Computed values

4H-SiC [P63mc], Mo in an interstitial position (Mo_i), 4H polytype, charge +1, spin 1/2, about C3v symmetry, nucleus: C with 4 Si at 1.83 to 2.06 Å and 1 Mo at 2.19 Å, 2.19 Å from the atom with the most spin, mean of 3 alike by HSE → isotropic ¹³C hyperfine coupling a 0.30 MHz, axial ¹³C hyperfine coupling b (A∥ = a + 2b) 5.40 MHz, net spin on the atom (in its Voronoi cell) 0.062 electrons, net s spin on the atom (in its PAW sphere) 0.001 electrons, net p spin on the atom (in its PAW sphere) 0.027 electrons
cubic diamond (C), substitutional Au (AuC), charge 0, spin 3/2, about Td symmetry, nucleus: C with 4 C at 1.52 to 1.54 Å, 5.07 Å from the atom with the most spin, mean of 12 alike by HSE → isotropic ¹³C hyperfine coupling a 2.02 MHz, axial ¹³C hyperfine coupling b (A∥ = a + 2b) 0.43 MHz, net spin on the atom (in its Voronoi cell) 0.007 electrons, net s spin on the atom (in its PAW sphere) 0.001 electrons, net p spin on the atom (in its PAW sphere) 0.005 electrons